DFT results

[HSE] Bi6In3SbAs2 (C2/m, No. 12): theoretical E_gap = 0.00 eV
[GW (G0W0 from r2SCAN)] Zn3P2O8 (P-1, No. 2), -0.75% uniaxial strain along [010]: theoretical E_gap = 6.09 eV